(101̄0) In1 Pt1 Th1 surface (space group #189), 19.5 Å thick; N12; electronic density of states near the Fermi level (within about 0.2 eV): 0.650 states/eV per atom
(101) Au1 In4 Pd1 surface (space group #123), 11.1 Å thick; vdW-DF3-opt2; electronic density of states near the Fermi level (within about 0.2 eV): 0.464 states/eV per atom
(010) Co2 Mn1 surface (space group #63), 19.0 Å thick; DFT (PBEsol); electronic density of states near the Fermi level (within about 0.2 eV): 1.266 states/eV per atom; spin polarization near E_F: -10.81 %; maximum local spin moment: 1.209 μ_B
4H-Ag (space group #194); DFT (PBEsol); electronic density of states near the Fermi level (within about 0.2 eV): 0.273 states/eV per atom; mean Fermi velocity ⟨v_F⟩: 13.52 10⁵ m/s
(110) ordered Hf₂.₅Ti₀.₅Rh₂ surface (space group #123), 9.2 Å thick; r2SCAN meta-GGA; electronic density of states near the Fermi level (within about 0.2 eV): 0.659 states/eV per atom
(100) In1 La2 Pd2 surface (space group #127), 3.9 Å thick; DFT (PBEsol) (remark: doubtful); electronic density of states near the Fermi level (within about 0.2 eV): 0.809 states/eV per atom
(101) Ag1 In8 surface (space group #139), 8.2 Å thick; r2SCAN+SOC (remark: doubtful); electronic density of states near the Fermi level (within about 0.2 eV): 0.303 states/eV per atom
(112̄0) Co1 Ni4 Pd1 surface (space group #156), 5.1 Å thick; DFT (PBEsol); electronic density of states near the Fermi level (within about 0.2 eV): 1.626 states/eV per atom; spin polarization near E_F: -80.50 %; maximum local spin moment: 1.953 μ_B
(100) Cu1 Ga2 Hf2 surface (space group #127), 9.5 Å thick; BEEF-vdW (remark: doubtful); electronic density of states near the Fermi level (within about 0.2 eV): 0.647 states/eV per atom
Pt7ZnSi2 (space group I4/mmm); DFT (PBEsol); electronic density of states near the Fermi level (within about 0.2 eV): 0.410 states/eV per atom; G_H: 78.83 GPa; Young's modulus (Voigt–Reuss–Hill average): 212.6 GPa; elastic stiffness coefficient c11: 324.0 GPa; elastic stiffness coefficient c12: 205.7 GPa; elastic stiffness coefficient c13: 178.8 GPa
(101) Pd1 Tl2 surface (space group #140), 4.4 Å thick; r2SCAN+SOC; electronic density of states near the Fermi level (within about 0.2 eV): 0.366 states/eV per atom
CoPtPdNi (space group I-4m2), (100) surface, 5.6 Å film; BLYP; electronic density of states near the Fermi level (within about 0.2 eV): 1.443 states/eV per atom; maximum local spin moment: 2.041 μ_B
(110) C1 Cr1 N1 Ti1 surface (space group #99), 10.4 Å thick; r2SCAN meta-GGA; electronic density of states near the Fermi level (within about 0.2 eV): 0.359 states/eV per atom; spin polarization near E_F: 48.89 %; maximum local spin moment: 2.509 μ_B
SrRhZn (space group P4/nmm), (100) surface, 11.2 Å film; HSE06 hybrid DFT (remark: doubtful); electronic density of states near the Fermi level (within about 0.2 eV): 0.401 states/eV per atom
In2PAs (space group P-6m2), (11-20) surface, 7.7 Å film; MS-B86bl (remark: doubtful); electronic density of states near the Fermi level (within about 0.2 eV): 0.401 states/eV per atom
(001) Nb6 Ta2 Ti1 surface (space group #12), 5.0 Å thick; HSE06 hybrid DFT; electronic density of states near the Fermi level (within about 0.2 eV): 0.904 states/eV per atom
Ir1 Pt8 (space group #139); r2SCAN meta-GGA; electronic density of states near the Fermi level (within about 0.2 eV): 1.718 states/eV per atom
(111) Cu1 Sn2 surface (space group #225), 14.8 Å thick; HSEsol (remark: doubtful); electronic density of states near the Fermi level (within about 0.2 eV): 0.402 states/eV per atom
(112̄0) Gd1 P1 Pt1 surface (space group #187), 4.1 Å thick; PBEsol+SOC; electronic density of states near the Fermi level (within about 0.2 eV): 0.690 states/eV per atom; maximum local spin moment: 6.712 μ_B; maximum absolute m_orb over all atomic sites: 0.099 μ_B
(001) Ni4 P2 Ti1 surface (space group #136), 5.3 Å thick; HSE06 hybrid DFT; electronic density of states near the Fermi level (within about 0.2 eV): 0.582 states/eV per atom
(100) Br5 Cl1 Cs2 Ir1 surface (space group #107), 7.4 Å thick; DFT (PBEsol); electronic density of states near the Fermi level (within about 0.2 eV): 0.835 states/eV per atom; spin polarization near E_F: -75.07 %; maximum local spin moment: 0.526 μ_B
(010) Ag1 Bi1 Ni3 Sn2 surface (space group #8), 8.3 Å thick; DFT (PBEsol); electronic density of states near the Fermi level (within about 0.2 eV): 0.630 states/eV per atom
YZrGe (space group P4/nmm), (100) surface, 16.5 Å film; r2SCAN meta-GGA; electronic density of states near the Fermi level (within about 0.2 eV): 0.906 states/eV per atom
Nb4AlB (space group P4/mcc), (101) surface, 5.8 Å film; r2SCAN+rVV10; electronic density of states near the Fermi level (within about 0.2 eV): 0.848 states/eV per atom
(100) Al5 Au1 La1 Pt1 surface (space group #44), 8.3 Å thick; DFT (PBEsol) (remark: doubtful); electronic density of states near the Fermi level (within about 0.2 eV): 0.430 states/eV per atom
(001) Co2 Pt1 surface (space group #141), 5.5 Å thick; PBEsol+SOC; electronic density of states near the Fermi level (within about 0.2 eV): 1.552 states/eV per atom; maximum local spin moment: 1.931 μ_B; maximum absolute m_orb over all atomic sites: 0.104 μ_B
(010) Ga4 Sc1 Zr1 surface (space group #44), 6.6 Å thick; r2SCAN meta-GGA; electronic density of states near the Fermi level (within about 0.2 eV): 0.538 states/eV per atom
(100) Cr1 Ir1 surface (space group #51), 12.5 Å thick; DFT (PBEsol); electronic density of states near the Fermi level (within about 0.2 eV): 0.890 states/eV per atom
MgAg3 (space group P63/mmc), (0001) surface, 7.1 Å film; r2SCAN meta-GGA; electronic density of states near the Fermi level (within about 0.2 eV): 0.391 states/eV per atom
(110) Ge1 Pt8 surface (space group #139), 11.7 Å thick; r2SCAN meta-GGA; electronic density of states near the Fermi level (within about 0.2 eV): 1.065 states/eV per atom
(010) C6 Nb5 Ti1 surface (space group #12), 14.1 Å thick; DFT (PBEsol); electronic density of states near the Fermi level (within about 0.2 eV): 0.361 states/eV per atom
(101̄0) Au1 Cu5 surface (space group #189), 15.6 Å thick; r2SCAN+SOC (remark: doubtful); electronic density of states near the Fermi level (within about 0.2 eV): 0.302 states/eV per atom